Simulation summary

[HSE03] monoclinic ReMo4S9Te in Cm, no. 8, (001) plane strained biaxially by -0.8%: max. atomic spin moment m_s = 0.569 Bohr magnetons
[PBEsol] monoclinic Au3Cu5Co2Fe2 in Cm, no. 8, biaxially strained by -1.5% in the (001) plane, cell otherwise fixed: DOS near E_F (about ±0.4 eV) = 0.637 states/eV per atom, degree of spin polarisation around E_F = -51.51 %, max. atomic spin moment m_s = 2.733 Bohr magnetons, E(ε) − E(0) = 7.219 meV per atom, average in-plane normal stress (+ tensile, − compressive) = -6.300 GPa
[PET-OMat-S+D3(BJ) (machine-learned potential)] rhombohedral AlGa4PN6 in R3, no. 146: G_H = 59.36 GPa, Young's modulus (Voigt–Reuss–Hill average) = 158.4 GPa, elastic modulus C11 = 278.3 GPa, elastic modulus C12 = 102.7 GPa, elastic modulus C13 = 78.48 GPa, elastic modulus C33 = 359.2 GPa
[r2SCAN] orthorhombic Ti2BaO5 in Pnma, no. 62, (100) plane strained biaxially by +1.5%: longest center-to-vertex distance in the O coordination polyhedron = 2.028 Å, out-of-plane strain normal to (100) = -1.836 %
[HISS] trigonal Ni5Co4Ru in P3m1, no. 156: calculated E_gap = 0.0 eV
[PBEsol] orthorhombic TaY3O7 in Cmcm, no. 63, biaxially strained by -3% in the (010) plane, cell otherwise fixed: directionally averaged hole effective mass (harmonic mean) = 1.823 m₀, E(ε) − E(0) = 32.74 meV per atom, average in-plane normal stress (+ tensile, − compressive) = -13.95 GPa
[SevenNet-0 (machine-learned potential)] Ni9ZnBi2 in P4/mmm: G_H = 49.69 GPa, Young's modulus (Voigt–Reuss–Hill average) = 133.5 GPa, elastic modulus C11 = 203.7 GPa, elastic modulus C12 = 105.4 GPa, elastic modulus C13 = 117.5 GPa, elastic modulus C33 = 189.0 GPa
[r2SCAN] rhombohedral GaIrV3Te8 in R3m, no. 160: DOS near E_F (about ±0.4 eV) = 0.575 states/eV per atom, degree of spin polarisation around E_F = 22.57 %, max. atomic spin moment m_s = 1.286 Bohr magnetons
[mTASK] ZrVI6 in P-31m: magnetic moment per atom = 0.4 μB/atom
[r²SCAN0] rhombohedral CuScF6 in R-3m, no. 166: calculated E_gap = 4.1 eV
[PBEsol+D3] In2Al4PSb5 in Cm, -2.4% biaxial strain in the (001) plane: calculated E_g^dir = 0.450 eV
[PBEsol] Co4Ga3Ge in P4/mmm, at 10 GPa: DOS near E_F (about ±0.2 eV) = 0.557 states/eV per atom, degree of spin polarisation around E_F = 26.05 %, max. atomic spin moment m_s = 0.534 Bohr magnetons
[PET-OMat-S (machine-learned potential)] monoclinic ordered In0.4Ga0.6P0.8Sb0.2 in Cm, no. 8, uniaxial [010] strain of +1.2%: atomic volume = 25 Å³ per atom
[MS1] tetragonal Ga4Au3PdBa2 in P-4m2, no. 115 (remark: doubtful: it includes the strain energy of another functional's geometry): formation enthalpy = -0.7 eV/atom
[r²SCAN+SOC] monoclinic Zn4Ru2Y3 in C2/m, no. 12: DOS near E_F (about ±0.2 eV) = 0.575 states/eV per atom
[PBEsol] orthorhombic Al2InP3 in Imm2, no. 44: G_H = 40.79 GPa, Young's modulus (Voigt–Reuss–Hill average) = 104.6 GPa, Voigt-Reuss-Hill Poisson ratio ν_VRH = 0.282, theoretical Vickers hardness (H_v, empirical model) = 6.159 GPa, speed of sound (longitudinal, polycrystalline) = 6.377 km s⁻¹
[PBEsol] orthorhombic NaO in Cmce, no. 64: cell parameter a = 6.014 Å, b lattice parameter = 6.155 Å, cell length c = 5.597 Å, density = 2.500 g/cm3, average nearest-neighbour interatomic distance = 1.929 Å [experiment: NaO (hexagonal, P-62m): density = 2.55 g/cm³]
[PET-OMat-S (machine-learned potential)] In7P6Sb in R3m: G_H = 27.31 GPa, Young's modulus (Voigt–Reuss–Hill average) = 69.91 GPa, elastic modulus C11 = 93.18 GPa, elastic modulus C12 = 34.46 GPa, elastic modulus C13 = 29.20 GPa, elastic modulus C33 = 104.4 GPa
[HSE06] tetragonal Cs2TeO2F4 in I4/mmm, no. 139, 2 GPa: calculated E_gap = 5.3 eV
[PBEsol] monoclinic ordered Na2Cd0.5Zn0.5Sn in C2/m, no. 12: avg. NN distance at the Na site (15 neighbors) = 3.573 Å
[EAM (force field)] monoclinic MoTi in C2/m, no. 12: atomic volume = 17 Å³ per atom
[r2SCAN] Hf3CdC2 in P63/mmc, +2.4% biaxial strain in the (11-20) plane, other dimensions held: average nearest-neighbour interatomic distance = 2.427 Å, distance from hafnium to the closest atom in its first coordination shell = 2.235 Å, longest center-to-vertex distance in the Hf coordination polyhedron = 2.400 Å
[PBEsol+SOC] Mn3CdO4 in R-3m: max. atomic spin moment m_s = 4.336 Bohr magnetons, maximum absolute site-resolved orbital moment m_orb = 0.002 Bohr magnetons
[rev-vdW-DF2] SbP5 in Cm, -1.5% biaxial strain in the (001) plane: DOS near E_F (about ±0.2 eV) = 0.127 states/eV per atom, E(ε) − E(0) = 3.871 meV per atom, average in-plane normal stress (+ tensile, − compressive) = -2.004 GPa